According to DFT (r2SCAN), MoNi4Cu2 (Cmmm) has a number of electrons in occupied 4d states per Mo atom of 5.4, a band center ε_4d − EF of occupied Mo states of -3.35 eV, a number of electrons in occupied 3d states per Ni atom of 8.8, a band center ε_3d − EF of occupied Ni states of -1.89 eV, a number of electrons in occupied 3d states per Cu atom of 9.8 and a band center ε_3d − EF of occupied Cu states of -2.92 eV.
At the r²SCAN+U level, PbInPuBr6 (P-31c) shows a number of electrons in occupied 6s states per Pb atom of 2.0, a lead 6s band centre (filled states only, valence band top at zero) of -7.02 eV, a number of electrons in occupied 6p states per Pb atom of 1.3, a number of electrons in occupied 5s states per In atom of 1.9, an indium 5s band centre (filled states only, valence band top at zero) of -2.38 eV and a number of electrons in occupied 5p states per In atom of 0.7.
According to r²SCAN+U+rVV10, Ni(H2PO4)2·2H2O (P21/c) has a number of electrons in occupied 3d states per Ni atom of 8.2, a nickel 3d band centre (filled states only, valence band top at zero) of -1.92 eV, a number of electrons in occupied 1s states per H atom of 0.4, a hydrogen 1s band centre (filled states only, valence band top at zero) of -7.35 eV, a number of electrons in occupied 3p states per P atom of 1.1 and a phosphorus 3p band centre (filled states only, valence band top at zero) of -5.58 eV.
At the DFT (r2SCAN) level, elpasolite Cs2NaEuF6 shows a number of electrons in occupied 5p states per Cs atom of 5.9, a cesium 5p band centre (filled states only, valence band top at zero) of -6.12 eV, a number of electrons in occupied 5d states per Eu atom of 1.1, a europium 5d band centre (filled states only, valence band top at zero) of -3.31 eV, a number of electrons in occupied 4f states per Eu atom of 6.1 and a europium 4f band centre (filled states only, valence band top at zero) of -0.62 eV.
According to DFT (r2SCAN), Zr5In2Ge2 (Cmce) has a number of electrons in occupied 4d states per Zr atom of 3.1, a band center ε_4d − EF of occupied Zr states of -1.74 eV, a number of electrons in occupied 5s states per In atom of 1.2, a band center ε_5s − EF of occupied In states of -5.77 eV, a number of electrons in occupied 5p states per In atom of 2.3 and a band center ε_5p − EF of occupied In states of -1.93 eV.
At the r²SCAN+U level, Ca2MnAsO6 (P21/m) shows a number of electrons in occupied 2p states per O atom of 5.1 and an oxygen 2p band centre (filled states only, valence band top at zero) of -2.74 eV.
According to DFT (r2SCAN), Y5AuSn3 (P63/mcm) has a number of electrons in occupied 4d states per Y atom of 2.0, a band center ε_4d − EF of occupied Y states of -2.10 eV, a number of electrons in occupied 5d states per Au atom of 9.6, a band center ε_5d − EF of occupied Au states of -5.26 eV, a number of electrons in occupied 5s states per Sn atom of 1.4 and a band center ε_5s − EF of occupied Sn states of -7.52 eV.
According to r²SCAN+rVV10, C14H8Cl3N3O5Pb (P-1) has a number of electrons in occupied 6s states per Pb atom of 1.9, a lead 6s band centre (filled states only, valence band top at zero) of -4.93 eV, a number of electrons in occupied 6p states per Pb atom of 1.0, a lead 6p band centre (filled states only, valence band top at zero) of -3.27 eV, a number of electrons in occupied 2p states per C atom of 2.7 and a carbon 2p band centre (filled states only, valence band top at zero) of -5.06 eV.
At the DFT (r2SCAN) level, Ni3Rh3Ga2 (Pmmm) shows a number of electrons in occupied 4p states per Ga atom of 2.3 and a band center ε_4p − EF of occupied Ga states of -4.24 eV.
At the DFT (r2SCAN) level, Sc4ZnGa (P21/m) shows a number of electrons in occupied 3d states per Sc atom of 1.9, a band center ε_3d − EF of occupied Sc states of -1.41 eV, a number of electrons in occupied 3d states per Zn atom of 9.9, a band center ε_3d − EF of occupied Zn states of -7.23 eV, a number of electrons in occupied 4s states per Ga atom of 1.3 and a band center ε_4s − EF of occupied Ga states of -6.64 eV.
At the r²SCAN+rVV10 level, Cd4ZnTe5 (R3m) shows a number of electrons in occupied 5p states per Te atom of 5.1 and a tellurium 5p band centre (filled states only, valence band top at zero) of -2.11 eV.
At the DFT (r2SCAN) level, chromium mononitride (P63/mmc) shows a number of electrons in occupied 3d states per Cr atom of 4.4, a band center ε_3d − EF of occupied Cr states of -3.43 eV, a number of electrons in occupied 2p states per N atom of 4.2 and a band center ε_2p − EF of occupied N states of -5.27 eV.
At the r²SCAN+rVV10 level, K2Sr2USe6 (C2/m) shows a number of electrons in occupied 3p states per K atom of 6.0, a potassium 3p band centre (filled states only, valence band top at zero) of -13.07 eV, a number of electrons in occupied 6d states per U atom of 2.9, a number of electrons in occupied 5f states per U atom of 2.8, a uranium 5f band centre (filled states only, valence band top at zero) of -0.90 eV and a number of electrons in occupied 4p states per Se atom of 4.8.
According to DFT (r2SCAN), Cs2UAs2O9 (Pmmn) has a number of electrons in occupied 4s states per As atom of 0.5, an arsenic 4s band centre (filled states only, valence band top at zero) of -8.13 eV, a number of electrons in occupied 4p states per As atom of 1.2, an arsenic 4p band centre (filled states only, valence band top at zero) of -4.32 eV, a number of electrons in occupied 2p states per O atom of 4.8 and an oxygen 2p band centre (filled states only, valence band top at zero) of -2.04 eV.
According to DFT (r2SCAN), MgHfIr4Zn2 (P4/mmm) has a number of electrons in occupied 5d states per Hf atom of 3.1, a band center ε_5d − EF of occupied Hf states of -3.22 eV, a number of electrons in occupied 5d states per Ir atom of 8.3, a band center ε_5d − EF of occupied Ir states of -2.41 eV, a number of electrons in occupied 3d states per Zn atom of 10 and a band center ε_3d − EF of occupied Zn states of -6.79 eV.
According to DFT (r2SCAN), CrNi5As (P4/mmm) has a number of electrons in occupied 4p states per As atom of 3.8 and a band center ε_4p − EF of occupied As states of -5.34 eV.
According to r²SCAN+rVV10, Cs2K3CuAs2 (P63/mmc) has a number of electrons in occupied 5p states per Cs atom of 6.0, a cesium 5p band centre (filled states only, valence band top at zero) of -10.09 eV, a number of electrons in occupied 3p states per K atom of 6.0, a potassium 3p band centre (filled states only, valence band top at zero) of -15.19 eV, a number of electrons in occupied 3d states per Cu atom of 9.8 and a copper 3d band centre (filled states only, valence band top at zero) of -2.15 eV.
According to DFT (r2SCAN), CaLa2PtO6 (P21/c) has a number of electrons in occupied 5d states per La atom of 1.2, a lanthanum 5d band centre (filled states only, valence band top at zero) of -3.14 eV, a number of electrons in occupied 4f states per La atom of 0.2, a lanthanum 4f band centre (filled states only, valence band top at zero) of -2.18 eV, a number of electrons in occupied 5d states per Pt atom of 7.6 and a platinum 5d band centre (filled states only, valence band top at zero) of -3.52 eV.
At the DFT (r2SCAN) level, Ag2Zn5Ga5 (C2/m) shows a number of electrons in occupied 4p states per Ga atom of 2.6 and a band center ε_4p − EF of occupied Ga states of -3.99 eV.
At the r²SCAN+rVV10 level, Rb2CaI2Br2 (I4/mmm) shows a number of electrons in occupied 4p states per Rb atom of 6.0, a rubidium 4p band centre (filled states only, valence band top at zero) of -9.68 eV, a number of electrons in occupied 5p states per I atom of 5.7, an iodine 5p band centre (filled states only, valence band top at zero) of -0.48 eV, a number of electrons in occupied 4p states per Br atom of 5.8 and a bromine 4p band centre (filled states only, valence band top at zero) of -1.95 eV.
According to r²SCAN+U, TlNpTiCl6 (P-31c) has a number of electrons in occupied 6s states per Tl atom of 2.0, a thallium 6s band centre (filled states only, valence band top at zero) of -4.95 eV, a number of electrons in occupied 6p states per Tl atom of 0.6, a number of electrons in occupied 6d states per Np atom of 1.6, a number of electrons in occupied 5f states per Np atom of 4.2 and a neptunium 5f band centre (filled states only, valence band top at zero) of -1.11 eV.
According to DFT (r2SCAN), PdPtBi (C2/m) has a number of electrons in occupied 6p states per Bi atom of 3.0 and a band center ε_6p − EF of occupied Bi states of -3.80 eV.
According to r²SCAN+rVV10, Tl3UPu2Te6 (C2/m) has a number of electrons in occupied 6d states per Pu atom of 2.1, a number of electrons in occupied 5f states per Pu atom of 5.4, a plutonium 5f band centre (filled states only, valence band top at zero) of -1.13 eV, a number of electrons in occupied 5s states per Te atom of 1.6, a tellurium 5s band centre (filled states only, valence band top at zero) of -11.01 eV and a number of electrons in occupied 5p states per Te atom of 4.3.
At the DFT (r2SCAN) level, Hf2FeGe (P21/m) shows a number of electrons in occupied 5d states per Hf atom of 3.1, a band center ε_5d − EF of occupied Hf states of -2.16 eV, a number of electrons in occupied 3d states per Fe atom of 6.8, a band center ε_3d − EF of occupied Fe states of -2.15 eV, a number of electrons in occupied 4s states per Ge atom of 1.3 and a band center ε_4s − EF of occupied Ge states of -9.35 eV.
According to DFT (r2SCAN), YCuSnS3 (Cmcm) has a number of electrons in occupied 4d states per Y atom of 1.9, a number of electrons in occupied 3d states per Cu atom of 9.7, a copper 3d band centre (filled states only, valence band top at zero) of -2.14 eV, a number of electrons in occupied 5s states per Sn atom of 1.9, a tin 5s band centre (filled states only, valence band top at zero) of -5.76 eV and a number of electrons in occupied 5p states per Sn atom of 1.4.
At the r²SCAN+rVV10 level, LiPuBr6 (C2/m) shows a number of electrons in occupied 6d states per Pu atom of 2.5, a number of electrons in occupied 5f states per Pu atom of 4.9, a plutonium 5f band centre (filled states only, valence band top at zero) of -1.45 eV, a number of electrons in occupied 4p states per Br atom of 5.2 and a bromine 4p band centre (filled states only, valence band top at zero) of -1.41 eV.
According to DFT (r2SCAN), PrCdGa (P-62m) has a number of electrons in occupied 4p states per Ga atom of 2.8 and a band center ε_4p − EF of occupied Ga states of -1.87 eV.
At the DFT (r2SCAN) level, LaNi2SnAs (P4/nmm) shows a number of electrons in occupied 4p states per As atom of 3.6 and a band center ε_4p − EF of occupied As states of -3.86 eV.
According to r²SCAN+rVV10, YPtBi (F-43m) has a number of electrons in occupied 4d states per Y atom of 2.1, a band center ε_4d − EF of occupied Y states of -2.99 eV, a number of electrons in occupied 5d states per Pt atom of 9.0, a band center ε_5d − EF of occupied Pt states of -3.81 eV, a number of electrons in occupied 6s states per Bi atom of 1.7 and a band center ε_6s − EF of occupied Bi states of -11.81 eV.
According to DFT (r2SCAN), Ag4Mg2F9 (C2/c) has a number of electrons in occupied 4d states per Ag atom of 9.8, a band center ε_4d − EF of occupied Ag states of -1.52 eV, a number of electrons in occupied 2p states per F atom of 5.8 and a band center ε_2p − EF of occupied F states of -3.91 eV.
According to r²SCAN+rVV10, KCeSiS4 (P21/m) has a number of electrons in occupied 3p states per K atom of 6.0, a potassium 3p band centre (filled states only, valence band top at zero) of -14.19 eV, a number of electrons in occupied 5d states per Ce atom of 1.7, a number of electrons in occupied 4f states per Ce atom of 1.2, a cerium 4f band centre (filled states only, valence band top at zero) of -0.34 eV and a number of electrons in occupied 3p states per Si atom of 2.2.
According to DFT (r2SCAN), silver(I) nitrate (R3c) has a number of electrons in occupied 4d states per Ag atom of 9.9, a silver 4d band centre (filled states only, valence band top at zero) of -1.23 eV, a number of electrons in occupied 2p states per N atom of 1.8, a nitrogen 2p band centre (filled states only, valence band top at zero) of -8.64 eV, a number of electrons in occupied 2p states per O atom of 4.5 and an oxygen 2p band centre (filled states only, valence band top at zero) of -4.23 eV.